(101) facet of SiO2 in the α-cristobalite phase capped with 4.9 F per nm², N atom (in C6H18N3Zr; bonded to 2 C and Zr, and to Si of the surface) of reacted Zr(NMe2)4 (split into C6H18FN3Zr (with F from the slab, on O and Si) and C2H6N (on Si)), 0.61 nm⁻² coverage
functional: r²SCAN ΔSCF on r²SCAN+rVV10 geometries
remark: its lab check passed, but had no case like this; other products may be lower
core-level N 1s binding energy (from the vacuum level of the adsorbate-free surface, calibrated to one measured line): 405.15 eV

a-InZnO (In:Zn = 1:2), Zn atom (bonded to 4 O; 1.94 Å from the defect) at an O vacancy holding one H (charge +1; as H on metal; the missing O was bonded to 2 In and 2 Zn; nearest metals Zn at 1.9 Å, In at 2.0 Å, Zn at 2.3 Å, In at 2.4 Å and Zn at 3.3 Å)
functional: LAK on r²SCAN geometries
remark: such values missed their lab check; a learned potential made the glass
quadrupole coupling C_Q of ⁶⁷Zn: 31.9 MHz